crystal & symmetry & method & Debye temperature from elastic constants [K] \\
\hline
Ca3MgC6 & Pm, #6 & r2SCAN meta-GGA & 396.9 \\